First-principles data

Experiment gives unstrained MnAl (τ, P4/mmm) an ordered moment of 1.94 μB (for Mn). Within GGA-PBEsol, MnAl (#221) ((110) biaxial strain, ε = +0.5%) is found to have a density of states within about 0.2 eV of the Fermi level of 1.041 states/eV per atom, a mean Fermi velocity of 2.617 10⁵ m/s, a spin polarisation near the Fermi level of -81.73 %, a largest spin moment on one atom of 1.826 μB, an energy relative to the unstrained cell of 0.560 meV/atom and a mean in-plane stress, positive in tension of 1.442 GPa.
LaRuAuGa₂ (#129) was studied in r²SCAN, where its formation energy equals -0.58 eV/atom.
BiS₂ (#12) (P = 4 GPa) was studied in HSE, where its longest distance from S to its first shell of neighbours equals 2.787 Å and its change in volume equals -11.59 %.
Zr₂W₃TiC₆ (#99) ((100) biaxial strain, ε = +2%) was studied in DFT-LDA, where its density of states within about 0.4 eV of the Fermi level equals 0.387 states/eV per atom.